Computed values

LDA gives rhombohedral BiLa3O (space group R-3m, #166) a density of states within about 0.4 eV of the Fermi level of 0.995 states/eV per atom.

rVV10 gives a bromine dopant on a selenium site (Br_Se) (site 1 of 4) in 6R-Se2Ta (1/16 substitution) a density of states within about 0.4 eV of the Fermi level of 0.618 states/eV per atom.